Q: What does r2SCAN+rVV10 give for ZrAt2Br (Cmcm)?
A: The Zr–Br nearest-neighbor distance is 2.70 angstrom and the Zr–At nearest-neighbor distance is 3.01 angstrom.

Q: What does r2SCAN give for rhombohedral Ca3Ag2Al7 (R-3m) (remark: metallic, and in good metals electrons carry most of the heat)?
A: The electronic thermal conductivity from the Wiedemann–Franz law at 300 K is 43 W/(m K), the bulk/shear modulus ratio is 1.49, the compressional wave velocity is 6.05 km/s, the transverse speed of sound is 3.60 km/s, the average elastic wave velocity vm is 3.99 km/s, the Debye temperature θD is 436 K and the κL,min is 0.99 W/(m K).